Computed values

TiZrWS₆, freestanding sheet by DFT (PBE) -> N(E) within ~0.2 eV of EF 0.592 states/eV per atom
LiIr [P-6m2], +4.5% shear strain between [0001] and [11-20] by LDA (VWN) -> N(E) within ~0.2 eV of EF 0.630 states/eV per atom
monoclinic Sn₂InCu₃Ag₂ [Pm], +2% (100) biaxial strain, out-of-plane dimension fixed by vdW-DF-cx -> N(E) within ~0.2 eV of EF 0.347 states/eV per atom
cubic Mn₂CoFe [F4̄3m] by DFT (r2SCAN) -> N(E) within ~0.2 eV of EF 0.779 states/eV per atom, average vF 3.171 10⁵ m/s, spin polarization around the Fermi energy -60.66 %, largest local magnetic moment (spin contribution) 3.708 Bohr magnetons